Simulation summary

## Zr7YBa16O32 (P4/mmm, No. 123)
r2SCAN results
formation enthalpy: -3.32 eV per atom

## In23Se28 (Cm, No. 8)
r2SCAN+rVV10 results
V/N: 25.9 Å^3/atom